Computed values

## SmRh [Pm-3m]
DFT (PBE) results
remark: 4f moments left out
magnetization M: 0.00 Bohr magnetons per atom

## silver tetrafluoroaurate [I4/mcm]
rev-vdW-DF2 results
magnetization M: 0.00 Bohr magnetons per atom

## sylvanite AgAuTe4
DFT (PBE) results
magnetization M: 0.00 Bohr magnetons per atom

## Hf1 Ni3 Sn2 [P-3m1]
DFT (PBE) results
magnetization M: 0.00 Bohr magnetons per atom